First-principles data

According to r²SCAN with HSE06 band edges, interstitial K in α-Si3N4 in P31c (with the pure elements as reservoirs) (remark: a lower state may be missing; not checked against measurements) has a defect formation energy at mid-gap of 0.74 eV and a stable charge state q at midgap E_F of 1 e.

According to optB86b-vdW on r²SCAN geometries, vacancy-mediated migration of cobalt in hexagonal tantalum mononitride in P-6m2, No. 187 (substitutional on the Ta site, paired with V_Ta) (remark: not checked against measurements) has a binding energy of the solute–vacancy pair (positive values mean binding) of 0.45 eV.

At the transition-state theory on ωB97M-V//r²SCAN+rVV10 level, TiBr4 adsorbed on amorphous SiO2 with 4.1×10¹⁴ OH/cm² (simulation cell cross-section 1.45 nm²) (remark: not checked against measurements; one patch of a glass that a learned potential made; the reference surface relaxed to a lower form; the slab has a lower form) shows an activation energy of non-dissociative desorption at 250 °C (Arrhenius) of 0.66 eV, a log10 k_des (k_des in s⁻¹) for desorption of the intact molecule at 150 °C of 9.6, a log10 k_des (k_des in s⁻¹) for desorption of the intact molecule at 250 °C of 11.1, a log10 k_des (k_des in s⁻¹) for desorption of the intact molecule at 350 °C of 12.1 and a log10 k_des (k_des in s⁻¹) for desorption of the intact molecule at 450 °C of 12.8.

At the optB88-vdW//r²SCAN+rVV10 level, the reaction Hf(NMe2)4 → C8H23HfN4* + H* (by C-H scission; Hf(NMe2)4 = tetrakis(dimethylamido)hafnium) at a full inhibitor layer of ethanethiol (bound by EtSH → C2H5S* + ½ H2; 6.1 per nm²), less one molecule per cell, on pristine Cu(111) (simulation cell cross-section 1.48 nm²) (remark: not checked against measurements; an unconfirmed saddle) shows a transition-state energy relative to the separated reactants of 0.42 eV and a surface reaction barrier starting from the adsorbed state of 1.38 eV.

At the RPBE//rev-vdW-DF2 level, the reaction SiIOH* → OH* + SiI* on Ru/Si-terminated CsCl-type RuSi(110) (remark: the saddle has no imaginary mode on a rigid slab) shows a reaction barrier measured from the adsorbed reactant of 0.97 eV.

At the B2GP-PLYP-D3(BJ)//ωB97X-D3(BJ) level, gaseous ZrCl⁻ (triplet, anion of: zirconium monochloride) (remark: the singlet is spin-contaminated, so the true gap is probably about twice this; spin-contaminated) shows a ΔE(triplet → singlet) excluding zero-point energy of 0.30 eV.

At the ωB97M-V//ωB97X-D3(BJ) level, the gas-phase dissociation GeMe2(NH2)2⁺ → GeMe(NH2)2 + CH3⁺ (remark: not checked against measurements) shows a D(0 K) of 4.83 eV.

According to r²SCAN+rVV10//rev-vdW-DF2, the reaction MoCl5* + AlH2* → MoCl4* + AlH2Cl* on Mo(110) (remark: this method puts whole depositions too far uphill) has a surface reaction energy ΔE, each adsorbate in its own cell of -1.12 eV.

According to r2SCAN, solute W atoms in hexagonal titanium in P63/mmc, No. 194 (remark: this method missed its lab check on differences between solutes; this route is in doubt) has a Q_vac (equilibrium, from the most stable site) of 2.81 eV.

According to r²SCAN+rVV10, wurtzite-type AlN with calcium substituted on 8.33% and vanadium on 4.17% of the cation sites (zero stress, one Al42Ca4V2N48 special quasirandom structure (SQS)) has an ECN of N of 3.7 and a mean bond length around N of 1.895 Å.

According to transition-state theory on rev-vdW-DF2//r²SCAN+rVV10 (no better than guessing on published processes), the initial uptake of tricarbonyl(trimethylenemethane)ruthenium after the inhibitor aniline (100 Pa; a full layer wherever it stays) on clean (100) face of TiN versus amorphous Si3N4 carrying 4.3 NH2 and 4.3 NH groups per square nanometer (gas-phase precursor at a pressure of 10 Pa) (remark: this method missed its lab check on sticking probabilities; first steps on ideal surfaces, not a film's selectivity; one patch of a glass that a learned potential made; the limits are for a further step that takes 1 s or no time; the slab has a lower form; this approach missed its lab check on selectivity; uptake on TiN(100) is rough) has a lower limit of log10 of the uptake rate on TiN(100) over that on Si3N4 at 150 °C of -52.0, a lower limit of log10 of the uptake rate on TiN(100) over that on Si3N4 at 250 °C of -42.5, a lower limit of log10 of the uptake rate on TiN(100) over that on Si3N4 at 350 °C of -35.9, a log10 of the TiN(100)/Si3N4 uptake rate ratio, upper limit, at 150 °C of -46.9, a log10 of the TiN(100)/Si3N4 uptake rate ratio, upper limit, at 250 °C of -36.9 and a log10 of the TiN(100)/Si3N4 uptake rate ratio, upper limit, at 350 °C of -31.4.

According to HSE06, oxygen vacancy in 2:1:3 amorphous In-Ga-Zn oxide (In:Ga:Zn cation ratio) (average over 4 sites, each O site surrounded by 2 In + 1 Zn) (remark: a learned potential made the glass; probably too shallow; leaves out levels buried in the valence band; some of its traps are shallow in r2SCAN, and may ionise in a larger cell) has a filled Kohn-Sham defect level relative to the conduction band minimum, charge 0 of -0.78 eV.

At the BEEF-vdW on rescaled rev-vdW-DF2 geometries level, Hf_Si in IrSi(011) (Si-terminated, top-plane site) (lattice parameters b < a < c) (remark: the same calculation in rev-vdW-DF2 missed its lab check on pure metals; reference state: a whole plane shifted sideways, so it may depend on the slab's size) shows an impurity segregation energy, E(this site) − E(same site type 4.5 Å deep) of -0.44 eV.

At the DLPNO-CCSD(T)/CBS//B3LYP-D4 plus ωB97M-V/SMD solvation level, the aqueous reaction NH3 + SiCl(SiH3)3 → HCl + Si(NH2)(SiH3)3 (undissociated molecules at 1 mol/L in pure water, no explicit solvent) (remark: checked against only a few measurements) shows a Gibbs free energy of reaction at 25 °C of 57.9 kJ mol⁻¹.

According to RPBE on r²SCAN geometries, Au_Ta in a-Ta50N32O18 (site average) (remark: not checked against measurements; a learned potential made the glass; only 1 site gave a value; sites were chosen for an easy hop of the host's atom) has a vacancy-assisted diffusion activation energy measured from the Ta self-diffusion value (difference of migration barriers, less the binding to the vacancy) of 0.19 eV.

At the HSE06 on r²SCAN geometries level, an O atom (bonded to 3 In and 1 Zn; 2.62 Å from the defect) at an O vacancy holding one H (charge +1; as H on metal; the missing O was bonded to 3 In and 1 Ga; nearest metals In at 2.1 Å, Ga at 2.2 Å, In at 2.3 Å, In at 2.7 Å and Zn at 3.0 Å) in amorphous In-Ga-Zn-O (In:Ga:Zn = 4:1:1) (remark: such values missed their lab check; a learned potential made the glass) shows a ¹⁷O quadrupolar coupling constant C_Q of 3.28 MHz.

At the RPBE level, a 6-atom Cu cluster on Ru(0001), with a full layer of H in fcc hollows (lowest total energy among the structures sampled, no cluster-surface reaction) (remark: the same calculation in r2SCAN+rVV10 missed its lab check) shows a binding energy per atom relative to isolated adatoms (positive = bound) of 0.46 eV, an energy to remove one atom from the cluster as an isolated adatom of 0.57 eV, an E_form per atom (vs. bulk metal) of 0.70 eV, a binding energy per atom relative to free atoms (positive = bound) of 2.34 eV and a fragmentation energy into adsorbed clusters of 3 and 3 atoms of 0.50 eV.

At the CCSD(T)//ωB97X-D3(BJ) level, the gas-phase dissociative ionization e⁻ + AlMe(PH3) → AlMe + PH3⁺ + 2 e⁻ (remark: not checked against measurements) shows an E_th (thermochemical, 0 K) of 9.90 eV.

According to harmonic transition-state theory on RPBE//rev-vdW-DF2, the elementary step CH3N(CH3)CHCH2* → CH3N(CH3)CCH2* + H* at the Al/Ni-terminated (110) surface of NiAl has a log10 of the site-normalized backward rate constant in s⁻¹ at unit coverages, 300 °C of 6.2 and a log10 of the reaction probability per incident gas molecule at 300 °C of -16.8.

According to HSE06 on r²SCAN+rVV10 geometries, a CaTiO3-based perovskite alloy with 2 Y on the Ca sublattice and 2 Al on the Ti sublattice per 8 formula units (one quasi-random structure, cell and atomic positions fully optimized) (remark: not checked against measurements; the perovskite cell's tilts and polarity may come from its cation order) has an E_form from 0.75 perovskite-type CaTiO3 and 0.25 perovskite-type YAlO3 of 44.0 meV per formula unit.

At the PBEsol level, amorphous Al2Sc (melt-quenched) (remark: a learned potential made the glass) shows a separation of the closest pair of Sc atoms of 2.95 Å, a shortest Sc–Al distance of 2.65 Å and a separation of the closest pair of Al atoms of 2.43 Å.

At the rev-vdW-DF2 level, the band of the umbrella of CH3 bonded to Si (3 modes per cell) at the reacting site after the step Si-H* + SiMe3(NMe2) → Si-SiMe3* + HNMe2 on H-terminated 4H-SiC(0001) (one H per surface Si atom) (supercell cross-section 1.0 nm²) (remark: not checked against measurements; the product may have lower forms) shows an IR intensity per cell with the field normal to the surface of 6.0 km/mol.

According to ωB97X-D3(BJ), gaseous Hf(vinyl)(OMe)3⁻ (doublet, anion of: trimethoxo(vinyl)hafnium) (remark: the ion is at best metastable) has a minimum Hirshfeld spin population on a single methoxide ligand of 0.03 and a max. Hirshfeld spin population of one OCH3 group of 0.09.

According to B2GP-PLYP-D3(BJ)//ωB97X-D3(BJ), the gas-phase dissociation Co(MeCp)(CO) → Co(MeCp) + CO (remark: not checked against measurements; spin-contaminated) has a bond dissociation energy at 0 K of 2.15 eV.

According to r²SCAN+rVV10, an O atom (bonded to 2 Si of the surface) of reacted NO (split into N (on Ni and Si) and O (on Si)) on clean NiSi(010) (Pnma setting, b the shortest axis) (adsorbed at a surface density of 0.89 × 10¹⁴ per cm²) (remark: the thin slab distorts; the surface is metastable, as it has a lower form; other products may be lower) has a shortest O–Si bond length to the surface of 1.69 Å, a longest O–Si bond length to the surface of 1.70 Å and a Δz above the uppermost heavy atom of the adsorbate-free surface of 1.2 Å.

At the r²SCAN-D4//ωB97X-D3(BJ) level, the gas-phase dissociation BOBr → BBr + O (remark: not checked against measurements) shows a bond dissociation energy at 0 K of 8.47 eV.

According to PBEsol, polar orthorhombic ZrO2 (space group Pca2₁) ((001) film, biaxial strain ε = 0%, uniform switching, tetragonal pathway) (remark: the same calculation in r2SCAN+rVV10 missed its lab check; real films switch at far lower fields) has an intrinsic E_c from the steepest slope of the path (forward) of 10.9 MV/cm and a backward intrinsic coercive field (maximum-slope estimate from the switching path) of 10.6 MV/cm.

At the r2SCAN level, a Ga atom (bonded to 4 O at 1.81 to 1.87 Å) (the lower in coupling of 2 such) in non-crystalline Ga2O3 (quenched sample no. 1, free of defects) (remark: such values missed their lab check; a learned potential made the glass) shows a C_Q(⁷¹Ga) of -17.0 MHz and an EFG asymmetry parameter η of 0.36.

According to r2SCAN, an In atom (bonded to 5 O; 2.96 Å from the defect) at interstitial H (charge -1; as H on metal; nearest metals Zn at 1.7 Å, Zn at 1.7 Å, Ga at 2.2 Å, In at 2.8 Å and In at 3.0 Å) in non-crystalline InGaZnO4 (remark: not checked against measurements; a learned potential made the glass; usually not the lowest form at this charge; without the cell's charged background, about 0.2 eV higher per unit of positive charge; with the core hole its sign may differ) has an initial-state indium 1s core-electron binding energy minus its mean value in the film without defects of -0.17 eV and an In 1s BE shift (initial state only, same atom, defective minus pristine) of -0.24 eV.

At the scalar-relativistic r²SCAN level, the Co + Au system (two neutral atoms in free space) (energetically most favorable electronic state identified) shows an energy gap between the two lowest electronic configurations found at 0.6 Å of 0.43 eV, an energy gap between the two lowest electronic configurations found at 0.7 Å of 0.22 eV, an energy gap between the two lowest electronic configurations found at 0.8 Å of 0.16 eV, an energy gap between the two lowest electronic configurations found at 0.9 Å of 0.06 eV, an energy gap between the two lowest electronic configurations found at 1 Å of 0.07 eV and an energy gap between the two lowest electronic configurations found at 1.1 Å of 0.02 eV.

According to scalar-relativistic LDA, the Ne + Au system (two neutral atoms in free space) (lowest electronic state found, relative to the separated-atom limit) (remark: not checked against measurements) has an interatomic potential at 2 Å of 0.911 eV, an interatomic potential at 2.2 Å of 0.348 eV, an interatomic potential at 2.4 Å of 0.103 eV, an interatomic potential at 2.6 Å of 0.000 eV and an interatomic potential at 2.8 Å of -0.038 eV.

At the r²SCAN+SOC level, monoclinic Al1 Au1 in P21/m, No. 11 (remark: not checked against measurements) shows a ρλ product (constant mean free path), xx, along a of 20.1 ×10⁻¹⁶ Ω m², a ρ_yy λ along b in the constant-mean-free-path approximation of 15.4 ×10⁻¹⁶ Ω m², a zz component of the ρλ product, constant mean free path approximation of 9.97 ×10⁻¹⁶ Ω m², a ρλ product (constant mean free path), xz of 0.913 ×10⁻¹⁶ Ω m² and a ρλ averaged over directions at constant λ of 13.9 ×10⁻¹⁶ Ω m².